[HISS] wurtzite GaN (space group P63mc), Mn on Ga's site, net spin 3 μB at charge +1 and 4 μB at charge 0 (remark: such barriers missed their lab check, and real ones can be far lower): ΔEb for e⁻ capture (Marcus), initial charge state +1 = 2.38 eV, Marcus activation energy for hole capture by the defect in charge state 0 = 0.01 eV
[r2SCAN] 4H-silicon carbide (space group P63mc, no. 186), P diffusing interstitially, path: the lowest for long-range travel within one plane, charge +3 (remark: a rival form or path lies close; not checked against measurements): migration volume ΔVm = ∂Em/∂P = -11.2 Å³, biaxial strain sensitivity of the activation energy for migration, (001) plane, tension positive = 278 meV/%, (∂Em/∂ε)_min over orientations, uniaxial stress along [100], tension positive = 89 meV/%, highest change in migration barrier per unit tensile strain over all orientations, uniaxial stress along [100] = 152 meV/%
[LAK + Landauer transport] Zn-decorated Σ5 (210)[001] symmetric tilt grain boundary in bcc Mo, substitutional solute on the Mo site, 1.13 atoms nm⁻² (remark: the same calculation in r2SCAN missed its lab check on pure metals' clean boundaries; may not be converged): RA_doped − RA_clean = 0.022 fΩ m², area-specific resistance = 1.01 fΩ m², average electron reflection coefficient = 54.2 %, areal Landauer conductance = 0.5348 ×10¹⁵ S/m²
[HSE06 ΔSCF on r2SCAN geometries] amorphous In-Ga-Zn oxide (In:Ga:Zn = 2:1:1), O atom (neighbours Zn at 1.99 Å (which has 4 O), Ga at 2.03 Å (5 O), In at 2.13 Å (5 O), In at 2.15 Å (5 O)), defect-free, quenched sample 1 (remark: not checked against measurements; a learned potential made the glass): O 1s chemical shift in binding energy, referenced to the average of all O sites in the defect-free film = 0.42 eV
[scalar-relativistic MP2] Mn + Cs system (two neutral atoms in free space), lowest-lying state found, unrestricted orbitals (remark: unlike r2SCAN's): excess of α over β electrons at an interatomic distance of 1.5 Å = 2, excess of α over β electrons at an interatomic distance of 2.8 Å = 6, excess of α over β electrons at an interatomic distance of 3 Å = 6, excess of α over β electrons at an interatomic distance of 3.25 Å = 6
[transition-state theory on optB88-vdW//r2SCAN+rVV10 (no better than guessing on published processes)] bare Mo(110) as against amorphous HfO2 with 6.7 × 10¹⁴ OH/cm², initial uptake of MoCl5 after the inhibitor pyridine (100 Pa; a layer with a one-molecule gap in each cell wherever it stays), precursor pressure of 10 Pa (remark: r2SCAN+rVV10 missed its lab check on sticking probabilities; first steps on ideal surfaces, not a film's selectivity; one patch of a glass that a learned potential made; the limits are for a further step that takes 1 s or no time; this approach missed its lab check on selectivity; uptake on HfO2 may be too high; uptake on Mo(110) may be too high): lower bound on the orders of magnitude by which uptake is faster on Mo(110) than on HfO2 at 550 °C = -2.6, upper bound on log10 of the uptake-rate ratio, Mo(110) to HfO2, at 550 °C = 0.0
[rev-vdW-DF2//r2SCAN+rVV10] amorphous MoO3 with 4.1 OH/nm² (model of the native oxide on Mo), reaction MoCl5 → MoCl4* + Cl* at a full inhibitor layer of ethanol (bound by EtOH + OH* → C2H5O* + H2O; 3.4 per nm²), less one molecule per cell,, in-plane cell area 1.46 nm² (remark: not checked against measurements; from a constrained structure, not a true saddle; one patch of a glass that a learned potential made; the top may be a constrained point on the way into the layer): apparent barrier (transition state vs. separated reactants) = -0.50 eV, shift of the transition-state energy by the inhibitor, inhibited less uninhibited surface, each at its best site = 0.24 eV
[PBEsol] perovskite CaTiO3 supercell of 8 formula units with 2 Ti replaced by Ta and 1 Ca removed, lowest-energy configuration found, zero stress, space group P1, pseudocubic axes a ≤ b ≤ c, single-domain response at 0 K and constant strain (remark: the same calculation in r2SCAN+rVV10 missed its lab check; the cell is polar, so this may be a frozen ferroelectric's response; r2SCAN+rVV10 overestimates undoped CaTiO3's permittivity): lowest principal value of the static dielectric constant κ = 54.0, middle eigenvalue of the static dielectric tensor = 122, highest principal value of the static permittivity tensor = 134
[HSE06 (relaxed in HSE06)] F occupying the oxygen site in amorphous 1:3:6 In-Ga-Zn oxide, O site with Ga–O = 1.83 Å and Zn–O = 1.94, 1.94, 2.40 Å before defect formation, EF = E_CBM, chemical potentials from ½F2 and ½O2 (remark: a learned potential made the glass; not checked against measurements; one site in one model): ΔEf (charge +1) = -0.46 eV, ΔEf (charge -1) = 0.75 eV
[ωB97M-V//r2SCAN+rVV10] hydroxylated monoclinic ZrO2(-111), with 4.5 bridging OH per nm², H2O adsorbed on a full inhibitor layer of 3-hexyne (bound by hexyne + H* → C6H11*; 3.0 per nm²), 1.33 nm² cell (remark: r2SCAN+rVV10 missed its lab check on layers' densities and losses): adsorption energy of the intact molecule, negative when bound = -1.23 eV
[r2SCAN+rVV10] amorphous HfO2 with 6.7 OH per nm², reaction O-H* + HfCp(NMe2)3 → O-Hf(C5H5)(NMe2)2* + HNMe2 (HfCp(NMe2)3 = (cyclopentadienyl)tris(dimethylamido)hafnium) at a full inhibitor layer of bis(dimethylamino)dimethylsilane (bound by SiMe2(NMe2)2 + H* → SiC4H12N* + C2H7N; 1.7 per nm²), 1.19 nm² cell (remark: not checked against measurements; a product has no bond to the surface, and might desorb; a surface atom is drawn up, over an unknown barrier; one patch of a glass that a learned potential made): ΔEr for forming the adsorbed products from the non-interacting reactants = 0.00 eV, ΔE_rxn (separated reactants → separated products) = 0.33 eV
[r2SCAN ΔSCF on r2SCAN+rVV10 geometries] bare (0001)-oriented β-Si3N4 surface, N atom (bonded to 2 C and Hf) of intact adsorbed Hf(NMe2)4, 0.67 nm⁻² coverage (remark: its lab check passed, but had no case like this; the surface is metastable, as it has a lower form; partly dissociated, with a bond stretched by over 18%): N 1s core-electron binding energy (CEBE) from the adsorbate-free substrate's vacuum level on a scale anchored to one measured line = 403.40 eV, N 1s chemical shift referenced to the substrate's own N 1s line = 0.76 eV, N 1s CLS in the initial-state approximation, relative to the substrate peak = 0.59 eV, final-state term of ΔEB(N 1s) relative to the substrate peak = 0.17 eV
[LC-ωPBE-D3(BJ)/SMD//B3LYP-D4] the aqueous cleavage of the Si-N bond of Si(NHSiH3)2(NH2)-NHSiH3 (a cluster model of silicon nitride) by OH⁻, 3 further explicit waters, etchant at 1 mol/L, associative path (remark: this method missed its lab check; ωB97M-V's Si-N barriers are far below those from measured etch rates): overall free-energy barrier ΔG‡ (25 °C, largest climb from the reactants or any earlier minimum) = 59.8 kJ/mol, log10 k (Eyring, per bond, k in s⁻¹, 25 °C, 1 M etchant) = 2.3
[transition-state theory on ωB97M-V//r2SCAN+rVV10] hydrogen-passivated silicon (001) 2×1 surface at −3.0% strain parallel to the surface, reaction H* + H* → H2(g) (recombinative desorption; both atoms leave one Si atom) with both atoms from the first of two neighbouring top atoms that aren't dimerised (SiH-H and SiH-H), in-plane supercell area 2.22 nm² (remark: r2SCAN+rVV10 missed its lab check on barriers): log₁₀ of the first-order rate constant for barrier crossing at 400 °C, in s⁻¹ = -0.7, log₁₀ of the first-order rate constant for barrier crossing at 600 °C, in s⁻¹ = 2.9, log₁₀ of the first-order rate constant for barrier crossing at 800 °C, in s⁻¹ = 5.2, log₁₀ of the first-order rate constant for barrier crossing at 1000 °C, in s⁻¹ = 6.8
[B2GP-PLYP-D3(BJ)//ωB97X-D3(BJ)] gas-phase ion-pair formation e⁻ + TeCl(OiPr) → TeCl⁻ + OiPr⁺ (rearranged) + e⁻ (remark: not checked against measurements): thermochemical onset at 0 K = 5.68 eV
[BEEF-vdW on rescaled rev-vdW-DF2 geometries] outward diffusion of F at the Al(111) surface, 2.0 F atoms/nm², from its most stable site up to 2.15 Å deep to that on the surface (remark: not checked against measurements): zero-point-exclusive overall barrier height = 0.32 eV
[r2SCAN+rVV10] phosphosilicate glass with one P to eight Si (modelled as Si32P4O74), one CO2 molecule, at one cell's lowest site, centred 2.98 Å from the nearest atom of the undisturbed glass, closest contact C to O 2.97 Å, at rest (remark: the glass is a bond-switching model): net AIM charge on the molecule = -0.01 e, greatest distance between bonded atoms of the molecule = 1.170 Å, displacement of the most displaced atom of the amorphous host = 0.09 Å, ΔE_strain of the amorphous host = 0.02 eV
[r2SCAN] zincblende aluminum arsenide, H interstitial, charge +1, atom: Al with 1 H at 1.84 Å and 3 As at 2.40 Å, 1.8 Å from the defect: net Bader charge on Al in the ground state = 1.97 e, Al Bader charge variation ΔQ with respect to the perfect lattice = -0.02 e
[r2SCAN+rVV10] Zn-Si co-doped wurtzite AlN with 16.7% Zn and 16.7% Si on the cation sites, σ = 0, Al32Zn8Si8N48 SQS (one configuration), lowest path found for P reversal of 48 f.u., no constraint on the path: volume per cation at the transition state = 21.13 Å³, c/a ratio in the transition-state geometry = 1.633, calculated energy gap (at the transition state) = 2.8 eV
[PBE0-D3(BJ)//ωB97X-D3(BJ)] reaction SeO3(g) + e⁻ → SeO2⁺(g) + O⁻(g) + e⁻ (remark: not checked against measurements): thermochemical onset at 0 K = 12.20 eV
[r2SCAN] interstitial oxygen in an amorphous HfO2 stack between Ti3AlC(001) electrodes, 4.0 Å deep in the electrode from interface 1, areal density 7.2×10¹³ cm⁻² (remark: one site in one model; the oxide holds a little charge at the Fermi level; only its sign was checked against measurements): ΔΦB,n (> 0 when the effective work function increases) = 0.00 eV
[optB88-vdW//rev-vdW-DF2] overlayer of N(CH3)2 on Al-terminated Al3Ta(110), slab cell with a surface area of 1.4 nm² (remark: not checked against measurements): integral formation energy per adsorbate at 5.7 nm⁻² coverage, vs. CH4(g), NH3(g) and H2(g) = 1.17 eV
[HSE06] alpha-calcium fluoride, W interstitial (remark: the guest may have taken a host atom's site): nearest-neighbor W-F distance (charge state +5) = 1.91 Å
[rev-vdW-DF2//r2SCAN+rVV10] hydroxylated wurtzite ZnO(0001), with 5.6 bridging OH per nm², reaction O-H* + Hf(NEtMe)4 → O-Hf(NEtMe)3* + HNEtMe (first ligand exchange), 1.08 nm² cell (remark: r2SCAN+rVV10 missed its lab check on barriers; crowded by its periodic images; other bonds change too; the polar slab has an unscreened field): activation energy from the start of the reaction path = 0.20 eV, apparent activation energy (TS relative to the separated reactants) = -2.23 eV, reverse barrier from the adsorbed products = 0.65 eV
[harmonic transition-state theory on RPBE//rev-vdW-DF2] H loss from adsorbed CH3CH2OH to give CH3CH2O* and H* on Ru(0001) after preadsorption of 1.9 C5H5 per nm², slab cell with a surface area of 1.59 nm² (remark: any barrier to entering the layer is left out): base-10 logarithm of the reaction probability per incident gas molecule at 300 °C, if not blocked by the layer = -10.2
[transition-state theory on HSE06-D3(BJ)//r2SCAN+rVV10] a-SiO2 with an OH site density of 4.1 sites/nm², reaction SiMe(NMe2)3 → SiC7H21N3(H)* (in which the surface's O-H bond parts, with what it took from the surface in brackets; SiMe(NMe2)3 = tris(dimethylamino)(methyl)silane), 1.45 nm² supercell, gas pressure 10 Pa (remark: r2SCAN+rVV10 missed its lab check on sticking probabilities; one patch of a glass that a learned potential made; the adsorbed and transition states count from slightly different forms of the surface; the product can fall back, so it assumes a further step that takes 1 s; the reference surface relaxed to a lower form; the slab has a lower form): log10 of the net turnover frequency in s⁻¹ at 150 °C, neglecting competing reactions = 0.5, log10 of the net turnover frequency in s⁻¹ at 250 °C, neglecting competing reactions = -2.6, log10 of the net turnover frequency in s⁻¹ at 350 °C, neglecting competing reactions = -4.6, log10 of the net turnover frequency in s⁻¹ at 450 °C, neglecting competing reactions = -6.1
[scalar-relativistic LDA] isolated neutral La–La diatomic system, pair energy minus the sum of the isolated-atom energies, lowest state found (remark: not checked against measurements): interaction energy at a separation of 2.4 Å = -3.453 eV, interaction energy at a separation of 2.6 Å = -3.700 eV
[RPBE//rev-vdW-DF2] MoSi2 (space group I4/mmm), (101) surface, outer planes as cut: Si/Mo/Si/Si at depths of 0.0/1.0/2.0/3.0 Å, axes: 3.2 × 3.2 × 7.9 Å (remark: not checked against measurements): WF = 4.9 eV [expt.: MoSi2 (I4/mmm): work function = 4.73 eV]
[LC-ωPBE-D3(BJ)/SMD//B3LYP-D4] the aqueous cleavage of the Si-N bond of Si(NH2)3-NHSiH3 (a cluster model of silicon nitride) by H2PO4⁻, 3 further explicit waters, etchant at 1 mol/L, associative path (remark: this method missed its lab check): relative Gibbs energy of the pre-reactive complex (25 °C, separated reactants as zero) = 5.3 kJ/mol, relative Gibbs energy of TS1 (Si-O formation, 25 °C, separated reactants taken as zero) = 24.2 kJ/mol, relative Gibbs energy of intermediate 1 (adduct, 25 °C, separated reactants = 0) = -25.1 kJ/mol, ΔG of TS2 vs. separated reactants (H transfer, 25 °C) = -18.4 kJ/mol, second-intermediate free energy referenced to the free reactants (adduct, 25 °C) = -21.9 kJ/mol, Gibbs free energy change from the isolated reactants to transition state 3 (silicon–nitrogen bond scission) at 25 °C = 1.6 kJ/mol
[ωB97X-D3(BJ)] gaseous SiClBrI2⁺, doublet, rearranged, cation of: bromochlorodiiodosilane: Hirshfeld spin population ρ_spin(Br) = 0.00, Hirshfeld spin population per I atom = 0.50
[HSE06 on r2SCAN geometries] InGaZnO4 (amorphous, quench rate = 3 K/ps), O atom (bonded to 2 Ga and 2 Zn at 1.90 to 2.18 Å), non-defective cell, melt-quench realization 3 (remark: such values missed their lab check; a learned potential made the glass): NQCC C_Q for ¹⁷O = 4.16 MHz
[LAK] cubic Mo3Al2C (space group P4132, no. 213), r2SCAN-optimized geometry: ρ₀λ product (constant mean free path approximation) = 24.0 ×10⁻¹⁶ Ω m²